Simulation summary

Task: estimate the DFT-r2SCAN result for an O atom (bonded to 1 In, 1 Ga and 1 Zn; 2.69 Å from the defect) at an O vacancy (charge +2; the missing O was bonded to 3 In; nearest metals In at 2.3 Å, In at 2.5 Å, In at 2.7 Å, Ga at 3.3 Å and Ga at 3.9 Å) in amorphous In-Ga-Zn oxide (In:Ga:Zn = 1:2:1) (remark: such values missed their lab check; a learned potential made the glass).
Answer: quadrupole coupling C_Q of ¹⁷O 5.73 MHz and field-gradient asymmetry η 0.18

Task: estimate the HSE06-D3//r2SCAN+rVV10 result for atomic F on rutile TiO<sub>2</sub>(110) with no coadsorbates (coverage of 0.87 nm⁻²) (remark: not checked against measurements; the program warned about an electronic state; a self-trapped state could be lower; the gap nearly closes, so it's sensitive to the cell and method; depends on the slab's thickness).
Answer: adsorption energy (negative if bound) -1.59 eV and adsorption energy (against half a free F2 molecule) -0.82 eV